Simulation summary

[r2SCAN meta-GGA] Ca3Mg4Si4 (space group I4/mmm, no. 139): energy of formation = -0.41 eV/atom